vdW-DF3-opt1 run on Li2TeCl6 in P-31m, P-31m order with 33% unlike pairs finished: energy relative to the P-31m ordering with 67% unlike pairs = 328.4 meV/atom